DFT results

crystal & symmetry & system & functional & result & measured \\
\hline
rhombohedral CoNi & #166 & - & GGA-PBEsol & density of states within about 0.2 eV of the Fermi level 1.089 states/eV per atom; mean Fermi velocity 3.439 10⁵ m/s; spin polarisation near the Fermi level -71.05 %; largest spin moment on one atom 1.618 μB; energy relative to the P4/mmm structure 3.41 meV/atom & CoNi (Fm-3m): ordered moment 1.8 μB (for Co, neutron diffraction) \\
hexagonal Mg₇Tl & #187 & - & r2SCAN meta-GGA & density of states within about 0.2 eV of the Fermi level 0.386 states/eV per atom & - \\
tetragonal Np₂Rh₂Al & #127 & - & GGA-PBEsol & density of states within about 0.2 eV of the Fermi level 2.429 states/eV per atom; spin polarisation near the Fermi level 71.40 %; shear modulus (Hill average) 29.97 GPa; Young's modulus (Hill average) 83.65 GPa; elastic constant C11 158.7 GPa; elastic constant C12 107.6 GPa & - \\
tetragonal Ca₃ScAu₄ & #123 & (001) biaxial strain, ε = -4.5% & vdW-DF-cx & density of states within about 0.2 eV of the Fermi level 0.665 states/eV per atom & - \\